We ran PET-OMat-S (machine-learned potential) on Al₂CoGa (space group Cmcm) (-1% biaxial strain in the (010) plane) and found that its E_strained − E_unstrained is 1.468 meV atom⁻¹ and its mean in-plane normal stress in the tension-positive convention is -1.689 GPa.
When Ir₂Ni₂Pt₃ (space group R3m) is calculated with MACE-MPA-0 (machine-learned potential), the bulk modulus is 269 GPa.
We ran r2SCAN on CoNb₂Ru₈Ta (space group Cm) (-1.5% biaxial strain in the (001) plane) and found that its atomic volume is 14.0 Å^3/atom.
We ran LDA on B₂O₉S₂ (space group C2) (+1.5% biaxial strain in the (001) plane, other dimensions held) (remark: doubtful) and found that its directional harmonic mean hole mass ⟨1/mh*⟩⁻¹ is 3.229 m₀.
When Ba₂BiO₉ScSn₂ (space group Cmmm) is calculated with revTPSS, the electron effective mass m* is 0.56 m₀.
When W5Mo7 (space group P2/m) (+1% biaxial strain in the (001) plane) is calculated with r2SCAN-L (remark: doubtful), the N(E) within ~0.4 eV of EF is 0.546 states/eV per atom.
We ran optB88-vdW on Co3CuIn2 (space group P3m1) and found that its magnetic moment is 0.71 μ_B/atom.
When Au₃BiNa₂RbSb (space group R3m) is calculated with SevenNet-0 (machine-learned potential), the atomic volume is 28.5 Å^3/atom.
When PbSe₂Te₃Zn₄ (space group I-4m2) is calculated with PET-OMat-S (machine-learned potential), the atomic volume is 30.0 Å^3/atom.
When Ag₂SeSrTe (space group P3m1) (-1.5% biaxial strain in the (10-10) plane) is calculated with DD-PBE0, the calculated direct gap Eg,dir is 1.104 eV.
We ran PBEsol on CoRh₅ (space group P-3m1) and found that its unit cell dimension a is 2.653 Å, its unit cell dimension c is 12.86 Å, its ρ is 12.14 g cm⁻³, its avg. NN distance rNN is 2.602 Å, its smallest first-neighbour distance of rhodium is 2.550 Å and its largest Rh–ligand distance in the first coordination shell is 2.688 Å.
When Pb4SnS4Te (space group I4mm) (+0.5% uniaxial strain along [100]) is calculated with r2SCAN, the atomic volume is 28.9 Å^3/atom.